{"compound": "substitutional Re–Se vacancy complex, with Re at the Mo site, in freestanding monolayer 2H-MoSe2", "method": "HSE06 hybrid DFT", "remark": "such sites, shapes and spins missed their lab check", "nearest-neighbor Re–Se distance in charge state -1 [Å]": 2.47, "Bader partial charge on the Re atom, cell charge -1 [e]": 0.52}